Simulation summary

| Crystal | System | Functional | Remark | BE(Mo 3d5/2) relative to the Fermi edge with single-line experimental calibration [eV] | Mo 3d5/2 binding energy shift relative to the substrate peak [eV] | Mo 3d5/2 CLS in the initial-state approximation, relative to the substrate peak [eV] | Final-state contribution to the Mo 3d5/2 core-level shift relative to the substrate peak [eV] |
|---|---|---|---|---|---|---|---|
| O-covered Mo(110) (0.50 ML, threefold sites, 2×1) | surface Mo atom (bonded to O and 10 Mo, and to Cl of the adsorbate; 1.1 Å below the adsorbate-free surface's top heavy atom; one of 4 alike) beside reacted MoOCl4 (split into Cl3MoO (on Mo and O) and Cl (on Mo)), 0.89 nm⁻² coverage | r²SCAN ΔSCF on r²SCAN+rVV10 geometries | its lab check passed, but had no case like this; other products may be lower | 228.05 | 0.16 | 0.31 | -0.15 |